DFT results

Q: What does the RPA on formation and cohesion (on r²SCAN's orbitals) give for Ca2(CN2)I2 (C2/m)?
A: The RPA cohesive energy is 4.47 eV per atom and the RPA formation energy is -1.31 eV per atom.

Q: What does r²SCAN+rVV10 give for the (101) surface of SrCa(CO3)2 (Pmc21)?
A: The E_surf is 0.9 J m-2.

Q: What does diffusion Monte Carlo on cohesion (with LDA's fixed nodes) give for strontianite (SrCO3) (Pnma, no. 62)?
A: The E_coh (DMC) is 6.03 eV per atom.

Q: What does r2SCAN give for PuRh3B2 (P6/mmm, no. 191)?
A: The maximum atomic magnetic moment μ_max is 4.98 Bohr magnetons, the magnetic polarization J is 0.00 T, the absolute value of the spin polarization at E_F is 0.00 % and the magnetic energy difference ΔE = E_other − E_FM (lowest-energy other order) is -14.3 meV per magnetic atom.

Q: What does r²SCAN+U give for PdCr2O6 (P4_2/mnm, no. 136)?
A: The shear modulus μ is 98 GPa and the Young's modulus is 258 GPa.

Q: What does derived from DFT (r²SCAN) give for Sr4Ti3Nb2O15 (R-3m, no. 166)?
A: The r²SCAN bandgap before the G₀W₀ correction is 2.17 eV.

Task: estimate the revTPSS result for Fe4GaAl3 (P2/m).
Answer: maximum atomic magnetic moment μ_max 1.68 Bohr magnetons, magnetic polarization J 0.00 T, absolute value of the spin polarization at E_F 0.00 % and magnetic energy difference ΔE = E_other − E_FM (lowest-energy other order) -15 meV per magnetic atom

Q: What does r²SCAN+rVV10 give for BaZrTe3 (Pnma)?
A: The crystal density is 6.06 g/cm^3, the ΔE vs. competing phases is -2 meV per atom and the cohesive energy per atom is 4.63 eV per atom.

Task: estimate the r2SCAN result for boron subarsenide (B6As).
Answer: crystal density 3.60 g/cm^3, ΔE vs. competing phases -180 meV per atom and cohesive energy per atom 5.93 eV per atom
Experimentally, it has a density of 3.59 g/cm³ (boron carbide type, rhombohedral, 300 K, pycnometric).

Q: What does diffusion Monte Carlo on cohesion (with LDA's fixed nodes, against r²SCAN) give for LiCaAs (Pnma, no. 62)?
A: The DMC correction to the cohesive energy is -0.07 eV per atom.

Q: What does derived from r²SCAN and from AFQMC on cohesion (with the RPA's size correction) give for half-Heusler LiZnN?
A: The volumetric cohesive energy from auxiliary-field quantum Monte Carlo is 0.3142 eV/Å³.

Task: estimate the r2SCAN result for a (116)-oriented Mn5Ga2Al surface (I4/mmm, no. 139).
Answer: vacuum work function 4.3 eV

Task: estimate the r²SCAN+rVV10 result for Na2S4O6·2H2O (C2, no. 5).
Answer: shear modulus μ 11 GPa and Young's modulus 29 GPa

Q: What does r²SCAN+rVV10 give for Ba2GeSe (Cmcm, no. 63)?
A: The shear modulus μ is 20 GPa and the Young's modulus is 50 GPa.

Task: estimate the HSE06 result for Ti2V4O9 (P-3c1, no. 165).
Answer: total magnetic moment per atom 0.0 μ_B/atom

Q: What does r²SCAN+rVV10 give for Sr(SCN)2 (C2/c)?
A: The E_f is -0.6 eV per atom.